Computed values

With r2SCAN meta-GGA, we obtain for PbGe3 in R3m, #160 (using the SnGe3 cell parameters) a N(E) within ~0.2 eV of EF of 0.093 states/eV per atom.

With DFT (PBEsol), we obtain for cubic BaNbO3 (under 6 GPa pressure) a N(E) within ~0.2 eV of EF of 0.235 states/eV per atom.

Calculations on LuNiIn2 in Cmcm, #63 with r2SCAN+rVV10 yield a N(E) within ~0.2 eV of EF of 0.394 states/eV per atom.

Calculations on BaMgCu in P4/nmm, #129 (biaxial ε∥ = +1%, (001) plane) with DFT (PBEsol) yield a N(E) within ~0.2 eV of EF of 0.779 states/eV per atom and an average in-plane stress (tensile positive) of 0.139 GPa.

Calculations on Cu2GeTe3 in Imm2, #44 with DFT (PBEsol) yield a N(E) within ~0.2 eV of EF of 0.178 states/eV per atom.

Calculations on FePd4Ni4 in C2/m, #12 (biaxial ε∥ = -1%, (100) plane) with DFT (PBEsol) yield a N(E) within ~0.2 eV of EF of 1.129 states/eV per atom, a near-EF spin polarization of -70.07 %, a largest atomic spin magnetic moment of 3.096 μ_B, an energy difference ΔE with respect to the unstrained lattice of 2.889 meV/atom and an average in-plane stress (tensile positive) of -3.827 GPa.

With optPBE-vdW, we obtain for Ni3Pt in P63/mmc, #194 a N(E) within ~0.2 eV of EF of 1.784 states/eV per atom, a near-EF spin polarization of -73.51 % and a largest atomic spin magnetic moment of 0.664 μ_B.

With HISS, we obtain for Ti2Nb2MoNi in P4mm (-1.5% biaxial strain in the (110) plane) a N(E) within ~0.2 eV of EF of 0.716 states/eV per atom.

Calculations on V2Se in P4/nmm, #129 with TASK yield a N(E) within ~0.2 eV of EF of 0.677 states/eV per atom.

With DFT (PBEsol), we obtain for PbHgS2 in P4/mmm a N(E) within ~0.2 eV of EF of 0.227 states/eV per atom, an average electron speed at the Fermi level of 7.211 10⁵ m/s, an isotropic shear modulus μ (Hill approximation) of 25.44 GPa, an isotropic Young's modulus in the Voigt–Reuss–Hill (VRH) scheme of 67.73 GPa, a C11 of 99.58 GPa and a C12 of 59.83 GPa.

With MS-PBEl, we obtain for Ca2Pt2In in C2/c, #15 a N(E) within ~0.2 eV of EF of 0.334 states/eV per atom.

Calculations on Mn3PdNi4 in I4/mmm, #139 with DFT (PBEsol) yield a N(E) within ~0.2 eV of EF of 1.142 states/eV per atom, a near-EF spin polarization of 11.73 % and a largest atomic spin magnetic moment of 3.271 μ_B.

Calculations on SrAu5Zn in I-4m2, #119 (under 10 GPa pressure) with r2SCAN meta-GGA (remark: doubtful) yield a N(E) within ~0.2 eV of EF of 0.375 states/eV per atom.

With DFT (PBEsol), we obtain for TiNi6Si in P4/mmm, #123 a N(E) within ~0.2 eV of EF of 0.409 states/eV per atom, an isotropic shear modulus μ (Hill approximation) of 109.9 GPa, an isotropic Young's modulus in the Voigt–Reuss–Hill (VRH) scheme of 284.0 GPa, a C11 of 327.8 GPa, a C12 of 172.5 GPa and a C13 of 182.8 GPa.

Calculations on Pt3CuGe6 in R-3m, #166 (+1% [0001] uniaxial strain) with optB88-vdW yield a N(E) within ~0.2 eV of EF of 0.346 states/eV per atom.

With DFT (PBEsol), we obtain for MnFeCoNi in R3m, #160 (biaxial ε∥ = +4.5%, (0001) plane) a N(E) within ~0.2 eV of EF of 1.429 states/eV per atom, an average electron speed at the Fermi level of 2.382 10⁵ m/s, a near-EF spin polarization of -15.12 %, a largest atomic spin magnetic moment of 2.409 μ_B, an energy difference ΔE with respect to the unstrained lattice of 57.84 meV/atom and an average in-plane stress (tensile positive) of 17.93 GPa.

Calculations on Cu2CrGeSe4 in I-42m, #121 (using the Cu2CrSiSe4 cell parameters) with DFT (PBEsol) yield a N(E) within ~0.2 eV of EF of 0.434 states/eV per atom, a near-EF spin polarization of 73.51 % and a largest atomic spin magnetic moment of 3.401 μ_B.

With WC, we obtain for W2RuPt in P4/mmm, #123 (using the W2RuNi cell parameters) (remark: doubtful) a N(E) within ~0.2 eV of EF of 0.442 states/eV per atom.

With r2SCAN meta-GGA, we obtain for ZrTaCoSi2 in I-4m2, #119 a N(E) within ~0.2 eV of EF of 0.484 states/eV per atom, a near-EF spin polarization of 4.47 %, an isotropic shear modulus μ (Hill approximation) of 64.00 GPa, an isotropic Young's modulus in the Voigt–Reuss–Hill (VRH) scheme of 170.2 GPa, a C11 of 219.4 GPa and a C12 of 139.6 GPa.

Calculations on HfAuAg in I4mm with TM yield a N(E) within ~0.2 eV of EF of 0.514 states/eV per atom and an average electron speed at the Fermi level of 2.411 10⁵ m/s.

With LDA+SOC, we obtain for V2Pd3Pt3 in Fmmm a N(E) within ~0.2 eV of EF of 1.146 states/eV per atom, a largest atomic spin magnetic moment of 1.200 μ_B and a highest atom-resolved orbital moment mL in absolute value of 0.046 μ_B.

With LAK, we obtain for Ru3Ga in Fm-3m, #225 (using the Co3Ga cell parameters) a N(E) within ~0.2 eV of EF of 0.978 states/eV per atom and an average electron speed at the Fermi level of 2.412 10⁵ m/s.

Calculations on TiFe2Zn in P4/mmm, #123 (using the TiFe2Cd cell parameters) with WC (remark: doubtful) yield a N(E) within ~0.2 eV of EF of 1.110 states/eV per atom, an average electron speed at the Fermi level of 2.036 10⁵ m/s, a near-EF spin polarization of -51.12 % and a largest atomic spin magnetic moment of 2.299 μ_B.

Calculations on CsLaPb2O6 in P4/mmm, #123 with vdW-DF yield a N(E) within ~0.2 eV of EF of 0.250 states/eV per atom.